Calculated properties

| Compound | Space group | Theory | net spin moment [μB per atom] |
|---|---|---|---|
| ClGdS | P2₁/c, no. 14 | r2SCAN+rVV10 | 0.00 |
| Ni₃O₈ | R3̄, no. 148 | r2SCAN+U | 0.10 |
| Cu₂Pd₉V | P4/mmm, no. 123 | r2SCAN meta-GGA | 0.00 |
| Au₃MnZn₄ | C2/m, no. 12 | r2SCAN meta-GGA | 0.00 |
| BiCl₆MnRb | P3̄1c, no. 163 | r2SCAN+U+rVV10 | 0.56 |
| Gd₂MoO₈Ti | I4̄, no. 82 | r2SCAN meta-GGA | 0.00 |
| Ce₂FS₃ | Ibam, no. 72 | r2SCAN meta-GGA | 0.17 |
| As₄Ba₂Fe₂OTi₂ | I4/mmm, no. 139 | r2SCAN meta-GGA | 0.11 |